First-principles data

DFT-r2SCAN gives an O atom (bonded to 2 Ga and 2 Zn; 3.08 Å from the defect) at an O vacancy holding one H (charge +1; as H on metal; the missing O was bonded to 4 Zn; nearest metals Zn at 1.7 Å, Zn at 1.9 Å, Zn at 2.1 Å, Zn at 2.4 Å and Zn at 3.4 Å) in amorphous Ga-Zn oxide (Ga:Zn = 1:2) (remark: not checked against measurements; a learned potential made the glass; without the cell's charged background, about 0.2 eV higher per unit of positive charge; with the core hole its sign may differ) an O 1s XPS binding energy shift (initial-state approximation) referenced to the mean of all O sites in the defect-free film of 0.13 eV and an initial-state oxygen 1s core-electron binding energy minus that of the same atom without the defect of 0.11 eV. DFT-r2SCAN gives an O atom (bonded to 3 Ga; to 2 Ga without the defect; 4.00 Å from the defect) at an O vacancy (charge +2; the missing O was bonded to 3 Ga; nearest metals Ga at 1.4 Å, Ga at 2.2 Å, Ga at 2.4 Å, Ga at 3.4 Å and Ga at 3.5 Å) in a-In-Ga-O (cation ratio In:Ga = 1:5) (remark: not checked against measurements; a learned potential made the glass; the structure isn't a minimum in HSE06; includes a lasting rearrangement of the glass; without the cell's charged background, about 0.2 eV higher per unit of positive charge; with the core hole its sign may differ) an O 1s XPS binding energy shift (initial-state approximation) referenced to the mean of all O sites in the defect-free film of -0.11 eV and an initial-state oxygen 1s core-electron binding energy minus that of the same atom without the defect of 0.37 eV. DFT-r2SCAN predicts that an O atom (bonded to 1 In and 2 Ga; 3.69 Å from the defect) at interstitial H (charge -1; as a hydroxyl; nearest metals In at 2.5 Å, In at 2.5 Å, In at 2.5 Å, Ga at 2.9 Å and Ga at 3.1 Å) in a-In-Ga-O (cation ratio In:Ga = 1:2) (remark: not checked against measurements; a learned potential made the glass; metals trap two of the electrons, and in HSE06 such forms are almost never as stable as charge +1; includes a lasting rearrangement of the glass; without the cell's charged background, about 0.2 eV higher per unit of positive charge; with the core hole its sign may differ) has an O 1s XPS binding energy shift (initial-state approximation) referenced to the mean of all O sites in the defect-free film of 0.15 eV and an initial-state oxygen 1s core-electron binding energy minus that of the same atom without the defect of 0.06 eV. DFT-r2SCAN predicts that an O atom (bonded to 2 In, 1 Ga and 1 Zn; 2.88 Å from the defect) at an O vacancy holding one H (charge -1; as H on metal; the missing O was bonded to 2 In and 2 Zn; nearest metals Zn at 1.8 Å, Zn at 1.9 Å, In at 2.4 Å, In at 3.1 Å and Zn at 3.5 Å) in amorphous In-Ga-Zn-O (In:Ga:Zn = 2:1:3) (remark: not checked against measurements; a learned potential made the glass; the structure isn't a minimum in HSE06; it may ionize in a larger cell; metals trap two of the electrons, and in HSE06 such forms are almost never as stable as charge +1; without the cell's charged background, about 0.2 eV higher per unit of positive charge; with the core hole its sign may differ) has an O 1s XPS binding energy shift (initial-state approximation) referenced to the mean of all O sites in the defect-free film of -0.02 eV and an initial-state oxygen 1s core-electron binding energy minus that of the same atom without the defect of 0.15 eV.